Calculations on the point defect Li_Zn in chalcopyrite ZnGeAs2 (in the growth that favours it most) with r2SCAN with HSE06 band edges yield a formation energy with Fermi level in mid gap of 0.23 eV.

With r2SCAN with HSE06 band edges, we obtain for I on Te's site in Be5Te3Se2 in I-4m2 (site 4f at 0 0.5 0.64, in the growth that favours it most) a formation energy with Fermi level in mid gap of 1.26 eV.

Calculations on the point defect As_Cl in cubic Ca3AsCl3 in Pm-3m (in the growth that favours it most) with r2SCAN+rVV10 with HSE06 band edges yield a formation energy with Fermi level in mid gap of 1.51 eV.

Calculations on the point defect Si_Ga in rhombohedral In3GaO6 (indium gallium oxide) in R-3 (site 3a at 0 0 0, in the growth that favours it most) with r2SCAN with HSE06 band edges yield a formation energy with Fermi level in mid gap of -0.99 eV.

With r2SCAN with HSE06 band edges, we obtain for the point defect Er_Zr in rhombohedral MgZrN2 (magnesium zirconium nitride) in R-3m (in the growth that favours it most) a formation energy with Fermi level in mid gap of 1.05 eV.

Calculations on the point defect Zr_Sm in tetragonal BaSm2PtO5 (barium samarium platinum oxide) in P4/mbm (in the growth that favours it most) with r2SCAN with HSE06 band edges yield a formation energy with Fermi level in mid gap of 2.23 eV.

With r2SCAN with HSE06 band edges, we obtain for Si on Mg's site in bridgmanite (MgSiO3) in Pnma (in the growth that favours it most) (remark: further charges may be stable) a formation energy with Fermi level in mid gap of 2.71 eV.

With r2SCAN with HSE06 band edges, we obtain for the point defect I_Te in monoclinic RuAsTe in P2_1/c (in the growth that favours it most) (remark: further charges may be stable) a formation energy with Fermi level in mid gap of 1.28 eV.

With r2SCAN with HSE06 band edges, we obtain for the point defect Li_Sr in hexagonal SrAgP (strontium silver phosphide) in P6_3/mmc (in the growth that favours it most) a formation energy with Fermi level in mid gap of 0.18 eV.

Calculations on the point defect O_As in monoclinic Ba3As14 (barium arsenide) in P2_1/c (site 4e at 0.39 0.56 0.82, in the growth that favours it most) with r2SCAN+rVV10 with HSE06 band edges yield a formation energy with Fermi level in mid gap of 1.58 eV.

With r2SCAN+rVV10 with HSE06 band edges, we obtain for the point defect K_i in orthorhombic KNaTe (potassium sodium telluride) in Pnma (in the growth that favours it most) a formation energy with Fermi level in mid gap of 0.53 eV.

Calculations on the point defect Sn_In in monoclinic In2GaF5 (indium gallium fluoride) in C2/c (in the growth that favours it most) with r2SCAN+rVV10 with HSE06 band edges (remark: further charges may be stable) yield a formation energy with Fermi level in mid gap of 0.67 eV.

With r2SCAN with HSE06 band edges, we obtain for the point defect Se_Sb in half-Heusler NbFeSb (in the growth that favours it most) a formation energy with Fermi level in mid gap of 1.28 eV.

With r2SCAN with HSE06 band edges, we obtain for the point defect Er_Sm in monoclinic Sm(IO3)3 in P2_1/c (in equilibrium with the phases into which the crystal would decompose) a formation energy with Fermi level in mid gap of 0.17 eV.

Calculations on interstitial Pt in zinc-blende GaAs in F-43m (in the growth that favours it most) with r2SCAN with HSE06 band edges (remark: further charges may be stable) yield a formation energy with Fermi level in mid gap of 2.77 eV.

With r2SCAN with HSE06 band edges, we obtain for N on Sb's site in Pa3Rh3Sb4 in I-43d (in the growth that favours it most) a formation energy with Fermi level in mid gap of 3.49 eV.